{"compound": "Ag3Pt", "space_group": "P-6m2", "system": "Ni at the Pt position (Ni_{Pt}), sublattice concentration 1/9", "method": "DFT-PBEsol", "DOS within ~0.4 eV of E_F [states/eV per atom]": 0.377}